Calculated properties

r2SCAN meta-GGA predicts that Co2 Zn1 Zr3 in P4/mmm has a maximum local magnetic moment of 1.56 μ_B, a saturation magnetic polarisation J_s of 0.00 T, an abs(P(E_F)) of 0.00 % and an energy gain of the FM state over the most stable alternative spin configuration of -9 meV per magnetic atom. r2SCAN meta-GGA gives Mn1 Na1 O6 W1 Y1 in P21 a maximum local magnetic moment of 4.06 μ_B, a saturation magnetic polarisation J_s of 0.00 T and an energy gain of the FM state over the most stable alternative spin configuration of -13 meV per magnetic atom. r²SCAN+rVV10 gives Ge1 V5 in Cmmm (remark: the magnetic order is undecided) a maximum local magnetic moment of 0.48 μ_B, a saturation magnetic polarisation J_s of 0.00 T, an abs(P(E_F)) of 0.00 % and an energy gain of the FM state over the most stable alternative spin configuration of -1 meV per magnetic atom. r2SCAN meta-GGA gives Co3 Ga4 Mn1 in P4/mmm a maximum local magnetic moment of 3.20 μ_B, a saturation magnetic polarisation J_s of 0.25 T, an abs(P(E_F)) of 17 % and an energy gain of the FM state over the most stable alternative spin configuration of 36 meV per magnetic atom.